formula & space group & functional & density of states within about 0.2 eV of the Fermi level [states/eV per atom] \\
\hline
Cu$_2$SiO$_3$ & Imm2 & MS1 & 0.274 \\